{"compound": "Be7C2N2", "space_group": "Fd-3m", "method": "DFT-HSE06", "computed band gap [eV]": 2.32}
{"compound": "K6CaCl8", "space_group": "Fm-3m", "method": "DD-RSH-CAM", "computed band gap [eV]": 9.34}